Task: estimate the PBEsol+D3(BJ) result for RbBrF2 (R-3m) (-2.25% biaxial strain in the (0001) plane).
Answer: V/N 25.4 Å³ per atom